Calculated properties

## slab model of the tetragonal HfO2 (101) surface (P42/nmc, free-standing, 5 cation layers), Miller indices referred to a 3.6 × 3.6 × 5.2 Å cell, 3 HCl adsorbed per 45 Å² surface cell on each side
one-shot HSE06 on r2SCAN+rVV10 orbitals and geometries results
remark: this method missed its lab check; it may have no barrier to the lower form; some molecules are loosely bound and turn easily; sensitive to the arrangement of H; only metastable; the k-mesh can miss a band edge
IE from the bulk valence band edge (two-face mean): 9.22 eV